Formula	Symmetry	Method	Result	observed
rhombohedral Al$_{15}$Mg$_2$La$_2$	R$\bar{3}$m	r2SCAN meta-GGA	density 3.39 g/cm³; energy above competing phases 4 meV/atom; cohesive energy 3.64 eV/atom; states at Fermi level 0.47 per eV per atom	-
AgTa2Te4	Pm	r2SCAN meta-GGA	density 8.85 g/cm³; energy above competing phases 21 meV/atom; cohesive energy 4.32 eV/atom; states at Fermi level 0.40 per eV per atom	-
trigonal Zr$_2$HfN$_3$	P$\bar{3}$m1	r2SCAN meta-GGA	density 9.37 g/cm³; energy above competing phases 39 meV/atom; cohesive energy 7.28 eV/atom; states at Fermi level 0.32 per eV per atom	-
hexagonal YLiGe	P$\bar{6}$2m	r2SCAN meta-GGA	density 4.56 g/cm³; energy above competing phases -88 meV/atom; cohesive energy 4.02 eV/atom; states at Fermi level 0.04 per eV per atom	-
K2HgSnSe4	I-42m	r²SCAN+rVV10	density 5.28 g/cm³; energy above competing phases -26 meV/atom; cohesive energy 2.99 eV/atom	K2HgSnSe4 (tetragonal): density 5.237 g/cm³ (X-ray density)
Y7ScO12	C2/c	r2SCAN meta-GGA	density 4.91 g/cm³; energy above competing phases 14 meV/atom; cohesive energy 7.21 eV/atom	-
tetragonal ZnCd$_3$S$_4$	I$\bar{4}$2m	r2SCAN meta-GGA	density 4.64 g/cm³; energy above competing phases 9 meV/atom; cohesive energy 2.91 eV/atom	-
skutterudite IrP$_3$	-	r2SCAN meta-GGA	density 7.28 g/cm³; energy above competing phases -125 meV/atom; cohesive energy 5.07 eV/atom	density 7.36 g/cm³ (skutterudite)
trigonal GaCdPS	P3m1	r2SCAN meta-GGA	density 4.53 g/cm³; energy above competing phases 41 meV/atom; cohesive energy 3.18 eV/atom	-
rhombohedral CoLa$_2$Sr	R3m	r2SCAN meta-GGA	density 4.79 g/cm³; energy above competing phases 79 meV/atom; cohesive energy 3.56 eV/atom; states at Fermi level 0.73 per eV per atom	-
orthorhombic CuS	Cmcm	r2SCAN meta-GGA	density 4.74 g/cm³; energy above competing phases 8 meV/atom; cohesive energy 3.71 eV/atom; states at Fermi level 0.28 per eV per atom	CuS (P63/mmc): cohesive energy 668 kJ/mol (heats of formation); CuS (covellite, P63/mmc): density 4.8 g/cm³
orthorhombic GaCdSbTe	Pca2$_1$	r²SCAN+rVV10	density 5.72 g/cm³; energy above competing phases 35 meV/atom; cohesive energy 2.74 eV/atom	-